DFT results

Formula & Symmetry & Case & Functional & Remark & Result \\
\hline
NiPd$_{3}$Au$_{3}$Al & C222, #21 & - & SG4 & doubtful & average DOS within approximately ±0.4 eV of the Fermi level 0.546 states/eV per atom \\
TiNiAl4 & P-1 & - & hybrid DFT (HSE06) & - & average DOS within approximately ±0.4 eV of the Fermi level 0.371 states/eV per atom \\
MoCu$_{12}$ & Im$\bar{3}$, #204 & - & DFT-PBEsol & - & average DOS within approximately ±0.4 eV of the Fermi level 0.554 states/eV per atom \\
Fe$_{3}$Co$_{2}$Pt$_{6}$Ni & Amm2, #38 & at p = 4.5 GPa & DFT-PBEsol & - & average DOS within approximately ±0.4 eV of the Fermi level 1.018 states/eV per atom; spin polarization P close to the Fermi level -38.31 %; maximum atom-resolved spin moment 2.917 μ_B \\
W$_{6}$Os$_{7}$ & R$\bar{3}$m, #166 & keeping the W$_{6}$Fe$_{7}$ lattice & DFT-PBEsol & - & average DOS within approximately ±0.4 eV of the Fermi level 0.644 states/eV per atom \\
Pb$_{5}$Si$_{10}$C & P3m1, #156 & keeping the Sn$_{5}$Si$_{10}$C lattice & DFT (r2SCAN) & - & average DOS within approximately ±0.4 eV of the Fermi level 0.259 states/eV per atom \\
SnSi$_{6}$C$_{3}$Ge$_{4}$ & Cm, #8 & - & DFT (LDA) & - & average DOS within approximately ±0.4 eV of the Fermi level 0.185 states/eV per atom \\
Nb$_{3}$MnSi$_{2}$Sn$_{2}$ & P$\bar{6}$m2, #187 & keeping the Nb$_{3}$TiSi$_{2}$Sn$_{2}$ lattice & HSEsol & - & average DOS within approximately ±0.4 eV of the Fermi level 0.350 states/eV per atom; spin polarization P close to the Fermi level 0.54 %; maximum atom-resolved spin moment 3.569 μ_B \\
SrLa$_{3}$Mg$_{4}$ & Cmmm, #65 & - & hybrid DFT (HSE06) & - & average DOS within approximately ±0.4 eV of the Fermi level 0.865 states/eV per atom \\
CoPtNi$_{6}$Si$_{8}$ & Pm, #6 & -2% (001) biaxial strain & DFT-PBEsol & - & average DOS within approximately ±0.4 eV of the Fermi level 0.268 states/eV per atom; E(ε) − E(0) 7.902 meV atom⁻¹; average in-plane stress (σ$_{xx}$ + σ$_{yy}$)/2 (tensile > 0) -4.868 GPa \\
Cr$_{3}$NiP$_{4}$ & Cc, #9 & - & DFT-PBEsol & - & average DOS within approximately ±0.4 eV of the Fermi level 0.803 states/eV per atom; spin polarization P close to the Fermi level 1.89 %; maximum atom-resolved spin moment 0.850 μ_B; energy relative to the ordered Pm structure 33.89 meV atom⁻¹ \\
Zr$_{2}$ScFe$_{2}$Cu & I4mm, #107 & - & GAM & - & average DOS within approximately ±0.4 eV of the Fermi level 0.807 states/eV per atom \\
Mg$_{5}$ZrTa$_{3}$ & C2/m, #12 & C2/m-ordered, unlike-pair fraction 43% & DFT (r2SCAN) & - & average DOS within approximately ±0.4 eV of the Fermi level 0.527 states/eV per atom; energy relative to the ordered Imm2 structure -4.730 meV atom⁻¹ \\
WCrO$_{6}$ & P4/nmm, #129 & at p = 15 GPa & DFT-PBEsol & doubtful: the cell isn't fully relaxed & average DOS within approximately ±0.4 eV of the Fermi level 0.154 states/eV per atom \\
Ba$_{2}$SrCu$_{3}$As$_{3}$ & R32, #155 & under uniaxial strain of -0.5% in the [11$\bar{2}$0] direction & DFT (r2SCAN) & - & average DOS within approximately ±0.4 eV of the Fermi level 0.226 states/eV per atom; E(ε) − E(0) 0.230 meV atom⁻¹; uniaxial stress σ (positive in tension) -0.573 GPa \\
Hf4Zr4Mo3WIr4 & P-43m & +3% biaxial strain in the (001) plane & AM05 & - & average DOS within approximately ±0.4 eV of the Fermi level 0.860 states/eV per atom \\